{"compound": "Si", "system": "Y_i defect, charge 0, spin 3/2, about Td symmetry, nucleus: Si with 4 Si at 2.33 to 2.35 Å, 4.56 Å from the atom with the most spin, mean of 12 alike", "method": "PBEsol on HSE06 geometries", "remark": "the ground state is unsure; probably depends on the cell's size", "local spin population from Voronoi analysis [electrons]": 0.019}